Computed values

formula  system  theory  remark  result
α-quartz SiO$_{2}$(0001) with 9.7 Q2 silanols (OH groups) per nm²  etch step (*O)2Si(OH)2 + HF(g) → (*O)SiF(OH)2 + *OH (HF breaking the Si-O back bond), lateral cell area of 1.44 nm²  r²SCAN+rVV10  -  Si-F distance at the transition state (a bond that the reaction forms) 1.89 Å; O-H distance at the transition state (a bond that the reaction forms) 1.06 Å; F-H distance at the transition state (a bond that the reaction breaks) 1.33 Å; Si-O distance at the transition state (a bond that the reaction breaks) 1.79 Å; lower bound on the transition state's imaginary frequency 310 cm-1
Si(100)-(2×1) fully covered by NH$_{2}$–Si–Si–H dimers, all oriented the same way within the row  etch step (*Si)2(*SiH)Si(NH2) + HF(g) + H2O(g) → (*Si)(*SiH)SiF(NH2) + *SiH + H2O(g) (HF breaking the Si-Si back bond, with H2O as the proton's relay), periodic slab with a lateral area of 1.18 nm²  r²SCAN+rVV10  -  Si-F distance at the transition state (a bond that the reaction forms) 3.00 Å; O-H distance at the transition state (a bond that the reaction forms) 1.10 Å; Si-H distance at the transition state (a bond that the reaction forms) 1.69 Å; F-H distance at the transition state (a bond that the reaction breaks) 1.28 Å; O-H distance at the transition state (a bond that the reaction breaks) 1.57 Å; Si-Si distance at the transition state (a bond that the reaction breaks) 2.72 Å
(0001) face of beta-Si$_{3}$N$_{4}$ carrying 6.0 NH$_{2}$ and 6.0 NH groups per square nanometer  etch step (*N)2(*NH)SiH + HF(g) → (*N)2(*NH)SiF + H2(g) (HF replacing H), periodic slab with a lateral area of 1.50 nm²  r²SCAN+rVV10  -  Si-F distance at the transition state (a bond that the reaction forms) 2.08 Å; H-H distance at the transition state (a bond that the reaction forms) 0.88 Å; F-H distance at the transition state (a bond that the reaction breaks) 1.31 Å; Si-H distance at the transition state (a bond that the reaction breaks) 1.72 Å; lower bound on the transition state's imaginary frequency 725 cm-1
Si$_{0.5}$Ge$_{0.5}$(100) surface with OH on the Si atom and H on the Ge atom of every dimer, on alternating sides of the dimer row  etch step (*Ge)2(*GeH)Si(OH) + HF(g) + HF(g) → (*Ge)2(*GeH)SiF + HF(g) + H2O(g) (HF replacing OH, with a second HF as the proton's relay), reacting Si: initial d(Si-O) = 1.66 Å, d(Si-Ge) = 2.39, 2.39, 2.46 Å, 1.66 Å bond broken, 1.22 nm² supercell  r²SCAN+rVV10  one random arrangement of the alloy  Si-F distance at the transition state (a bond that the reaction forms) 2.13 Å; F-H distance at the transition state (a bond that the reaction forms) 1.08 Å; O-H distance at the transition state (a bond that the reaction forms) 1.06 Å; F-H distance at the transition state (a bond that the reaction breaks, shorter of two) 1.22 Å; F-H distance at the transition state (a bond that the reaction breaks, longer of two) 1.35 Å; Si-O distance at the transition state (a bond that the reaction breaks) 1.82 Å